First-principles data

DFT-r2SCAN gives Au1 Ca2 Cu1 (P2₁/m) a mean Bader charge (Ca) of 1.35 e, a mean Bader charge (Cu) of -1.01 e and a mean Bader charge (Au) of -1.70 e.
r²SCAN+U shifted to the HSE06 gap predicts that Cr4 F11 O1 (P1) has a calculated onset above band gap of 0.46 eV, an onset of direct absorption at 10 per μm of 3.20 eV, a direct absorption at 589 nm of 0.00 per μm and an efficiency of an ideal solar cell 0.5 μm thick by direct absorption of 4.6 %.
r²SCAN + SOC gives Ga1 I4 La1 (C2/m) a valence spin splitting of 0.00 meV, a valence spin splitting coefficient α of 0.00 eV Å, a conduction spin splitting of 0.00 meV and a conduction spin splitting coefficient α of 0.00 eV Å.
DFT-r2SCAN predicts that Ga2 Rh8 V1 (C2/m) has a width of hyperbolic range of 0.00 eV and a mean interband ε2 from 800 to 2500 nm of 90.
r²SCAN+rVV10 gives Ca2 Se3 Sr1 (Immm) an elastic constant (C11) of 95.0 GPa, an elastic constant (C12) of 17.6 GPa, an elastic constant (C13) of 40.8 GPa, an elastic constant (C22) of 117 GPa, an elastic constant (C23) of 17.6 GPa and an elastic constant (C33) of 95.5 GPa.
DFT-r2SCAN predicts that CaNi2Cu (R-3m) has an elastic constant (C11) of 175 GPa, an elastic constant (C12) of 84.9 GPa, an elastic constant (C13) of 68.9 GPa, an elastic constant (C33) of 194 GPa, an elastic constant (C44) of 45.0 GPa and an elastic constant (C14) of 7.0 GPa.
r²SCAN+rVV10 predicts that C₉H₄S₄ (C2/c) has a distance to the next valence band of 0.00 eV.
DFT-r2SCAN gives Na3 O8 Rh1 Sc3 (R3̄m) an energy above hull of 29 meV/atom, a cohesive energy of 5.55 eV/atom and a density of 3.95 g/cm³.
DFT-r2SCAN predicts that Ca1 Nb6 Sn6 (P6/mmm) has a quadrupole coupling size (Nb) of 86.5 MHz and a highest NQR line (Nb) of 13.5 MHz.
r²SCAN+U gives Mn1 Ni1 O7 V2 (C2) a volume of 12.2 Å³ per atom.
DFT-r2SCAN gives Al3 Ca3 Ni1 Si2 (P6̄2m) a unscreened plasma energy of free electrons of 3.28 eV, a least unscreened plasma energy over polarisations of 2.71 eV, a lowest plasmon of 13.91 eV, a sunlight absorbed by an opaque piece of 48 %, a daylight through a 10 nm film of 21 % and a width of hyperbolic range of 0.00 eV.
DFT-r2SCAN gives Co3 Sn5 Y2 (Cmc2₁) a net magnetic moment of 0.00 μB per atom.